Computed values

MACE-MPA-0 (machine-learned potential) run on UCo4Sn (F-43m) (remark: without LO-TO splitting) finished: highest phonon wavenumber at q = 0 (without LO–TO splitting) = 252 cm-1
PBEsol run on BaSrZr2O6 (Pmm2) (remark: without LO-TO splitting) finished: highest phonon wavenumber at q = 0 (without LO–TO splitting) = 753 cm-1